First-principles data

At the r²SCAN+rVV10 level, CuGe4 in P3121 shows a formation energy per atom of 0.30 eV atom⁻¹.